- [Zr(H3SiO4)2(H2O)6]²⁺ complex in water, dodecahedral, singlet, ligand bound by 2 O, protonated at O ×6; ligand, in any protonation state: silicate: B3LYP-D4/C-PCM with 12 explicit outer waters avg. d(Zr–O_ligand) 2.036 Å, average Zr–O distance to the coordinated water molecules 2.314 Å, number of H-bonds donated by the solute to the outer waters 15, number of H-bonds accepted from outer-shell waters 3